demicheleite-(Br) (bismuth sulfobromide), -1.5% (100) biaxial strain; PBE+D3(BJ); strain energy: 2.440 meV atom⁻¹; average in-plane normal stress (+ tensile, − compressive): -0.967 GPa
PtPdSi2 (Pmc21), +1% uniaxial strain along [001]; DFT (r2SCAN); lattice parameter a: 3.520 angstrom; unit cell dimension b: 6.031 angstrom; c: 5.657 angstrom; mass per unit volume: 9.890 g/cm³; mean nearest-neighbor separation: 2.432 angstrom; minimum distance from Pd to its nearest neighbors: 2.444 angstrom